With r2SCAN, quasi-harmonic to first order, we obtain for Cu2MgSiSe4 (I-42m) a mean linear thermal expansion at 300 K by r2SCAN of 9.0 10⁻⁶/K, a mean linear thermal expansion from 300 to 1000 K by r2SCAN of 9.7 10⁻⁶/K, a mean Grüneisen parameter at 300 K by r2SCAN of 1.01, a thermal pressure coefficient at 300 K by r2SCAN of 1.75 MPa/K, a thermal expansion along a at 300 K by r2SCAN of 8.3 10⁻⁶/K and a thermal expansion along b at 300 K by r2SCAN of 8.3 10⁻⁶/K. Calculations on Ca₂SnSe₄ (Cmmm, orthorhombic) with r2SCAN+rVV10 yield a lattice thermal conductivity along a at 300 K by the Boltzmann equation in r2SCAN of 3.25 W/(m K), a lattice thermal conductivity along b at 300 K by the Boltzmann equation in r2SCAN of 3.07 W/(m K), a lattice thermal conductivity along c at 300 K by the Boltzmann equation in r2SCAN of 6.41 W/(m K), a free path beyond which half of the heat is carried at 300 K by the Boltzmann equation in r2SCAN of 17.9 nm, a mean lattice thermal conductivity with one isotope of each element at 300 K by the Boltzmann equation in r2SCAN of 4.33 W/(m K) and a share of the heat-carrying phonons' scattering that is by four-phonon collisions at 300 K by the Boltzmann equation in r2SCAN of 7.4 %. Calculations on Na₂Ni₃O₅ (P1̄, triclinic) with DFT-HSE06 yield a calculated least direct gap of 1.88 eV, a density of 5.26 g/cm³ and an energy above competing phases of 52 meV/atom. With r2SCAN+rVV10, we obtain for the (101̄) surface plane of kermesite (Sb₂OS₂) an ionization energy of 5.5 eV. Calculations on ScHfSn (P63/mmc) with DFT-r2SCAN yield a volume of 22 Å³/atom. With Boltzmann equation in r2SCAN, we obtain for CaMg₂F₆ (C2/m, monoclinic) a share of the lattice thermal conductivity that is tunnelling between modes at 300 K by the Boltzmann equation in r2SCAN of 11.00 %, a ratio of the best direction's lattice thermal conductivity to the worst's at 300 K by the Boltzmann equation in r2SCAN of 1.59, a lattice thermal conductivity in its worst direction at 300 K by the Boltzmann equation in r2SCAN of 4.12 W/(m K), a mean width of the phonons, as a share of their frequency, at 300 K by the Boltzmann equation in r2SCAN of 3.59 % and a mean lattice thermal conductivity in r2SCAN at 300 K of 5.2 W/(m K). With r2SCAN+D4, we obtain for Si₂Se (Cmcm, orthorhombic) a calculated band gap of 0.1 eV. Calculations on ZnIn₃AsSe₄ (P1, triclinic) with AMSET without the carriers' screening of phonons (r2SCAN's bands fitted to HSE06's, with spin-orbit coupling) yield a share of polar phonons in the pure crystal's scattering of electrons at 600 K of 97 %, a ratio of the best axis's peak power factor with electrons at 600 K by AMSET to the worst axis's at that doping of 1.1, a peak power factor with electrons at 600 K by AMSET along the best axis of 5.1 μW/(cm K²), a conductivity with 10¹⁹ electrons per cm³ at 600 K by AMSET of 202 S/cm and a mobility with 10¹⁹ electrons per cm³ at 600 K by AMSET of 126 cm²/(V s). With r2SCAN+rVV10, we obtain for SnGe₂O₆ (P4₂/mnm, tetragonal) a density-of-states mass of the electrons of 0.24 mₑ, a density-of-states mass of the holes of 1.44 mₑ, an electrons' least distance to the next band, among the states near their edge of 2.87 eV, an electron mass in the lightest direction of 0.22 mₑ, an electron mass in the heaviest direction of 0.26 mₑ and a distance from the electrons' edge to the other spin's of 0.00 eV. When Ru2Ge3 (Pbcn) is measured, the band gap is 0.52 eV (orthorhombic, resistivity vs temperature). Calculations on Ru2Ge3 (Pbcn) with DFT-r2SCAN yield a calculated band gap of 0.5 eV. With r2SCAN+U, we obtain for Bi2CuO4 (P4/ncc) a bulk modulus of 61 GPa. Experiment gives BaSnS2 (P21/c) a band gap of 2.4 eV (monoclinic). Calculations on BaSnS2 (P21/c) with DFT-HSE06 yield a calculated least direct gap of 2.55 eV. Calculations on TiTaO₄ (I4₁md, tetragonal) with r2SCAN+U with independent particles and r2SCAN+U's gap, at long wavelengths yield a long-wave birefringence by independent particles of 0.175 and a long-wave refractive index by independent particles of 2.35. With DFT-r2SCAN, we obtain for As₃Se₂ (R3̄m, rhombohedral) a resistivity at 300 K of a square wire 8 nm wide in r2SCAN, with any correction for spin-orbit coupling of 80.9 μΩ cm, a Drude lifetime of the electrons at 300 K in r2SCAN, with any correction for spin-orbit coupling of 7.5 fs, a phonon-limited resistivity at 77 K by Ziman's formula in r2SCAN, with any correction for spin-orbit coupling of 13.75 μΩ cm, a plasma energy in r2SCAN, with any correction for spin-orbit coupling of 3.09 eV, a rise of the phonon-limited resistivity with temperature at 300 K in r2SCAN, with any correction for spin-orbit coupling of 0.347 % per K and a ratio of the highest to the lowest resistivity by direction of 1.96. Calculations on ScZn₁₂ (I4/mmm, tetragonal) with phonons alone in r2SCAN, at 300 K yield a mean free path of electrons at 300 K in r2SCAN, with any correction for spin-orbit coupling of 15.4 nm and a phonon-limited resistivity at 300 K of 10.58 μΩ cm. Calculations on Sc3Fe7B2 (R-3m) with DFT-r2SCAN yield a width of the hyperbolic range of photon energy of 0.00 eV, a chroma C* of 3, a lightness L* of 79, a redness a* of 2, a yellowness b* of 3 and a least plasma energy over polarisations of 2.32 eV. Calculations on Ti₄InAlN₂ (P3̄m1, trigonal) with DFT-r2SCAN yield a net magnetic moment of 0.0 μB/atom. Calculations on MgFeGe₂O₆ (C2/c, monoclinic) (temperature: 300) with Boltzmann equation in r2SCAN+U (remark: without scattering by spins) yield a mean lattice thermal conductivity at 300 K by the Boltzmann equation in r2SCAN+U of 8.85 W/(m K), a lattice thermal conductivity in r2SCAN+U at 300 K in the worst direction of 6.84 W/(m K) and a ratio of the best direction's lattice thermal conductivity to the worst's at 300 K by the Boltzmann equation in r2SCAN+U of 1.82. Calculations on Bi₂NiO₆ (P4₂/mnm, tetragonal) with DFT-r2SCAN yield a formation energy of -1.0 eV/atom. With derived from HSE06, and from the Bethe-Salpeter equation (on r2SCAN's bands, from G0W0's gap), with any spin-orbit correction, we obtain for InGa₃O₆ (P1̄, triclinic) a photon energy of the first bright exciton, with its try's spin-orbit shift of 4.24 eV. Calculations on SrLaGaO₄ (P2₁2₁2₁, orthorhombic) with DFT-HSE06 yield a calculated least direct gap of 5.43 eV. With AMSET without the carriers' screening of phonons (r2SCAN's bands fitted to HSE06's, with spin-orbit coupling), we obtain for BaYCuTe₃ (Cmcm, orthorhombic) a share of polar phonons in the pure crystal's scattering of electrons at 900 K of 99 %, a ratio of the best axis's peak power factor with electrons at 900 K by AMSET to the worst axis's at that doping of 5.4, a peak power factor with electrons at 900 K by AMSET along the best axis of 11.4 μW/(cm K²), a conductivity with 10¹⁹ electrons per cm³ at 900 K by AMSET of 19 S/cm and a mobility with 10¹⁹ electrons per cm³ at 900 K by AMSET of 12 cm²/(V s). Calculations on Ni2GeO4 (Fd-3m) with r2SCAN+U (remark: without scattering by spins) yield a lattice thermal conductivity along a at 600 K by the Boltzmann equation in r2SCAN+U of 16.27 W/(m K), a lattice thermal conductivity along b at 600 K by the Boltzmann equation in r2SCAN+U of 16.27 W/(m K), a lattice thermal conductivity along c at 600 K by the Boltzmann equation in r2SCAN+U of 16.27 W/(m K), a lattice thermal conductivity in its best direction at 600 K by the Boltzmann equation in r2SCAN+U of 16.27 W/(m K) and a mean lattice thermal conductivity with one isotope of each element at 600 K by the Boltzmann equation in r2SCAN+U of 16.51 W/(m K). Calculations on AgCoPO₄ (P1̄, triclinic) with r2SCAN+U yield a net magnetic moment of 0.0 μB/atom.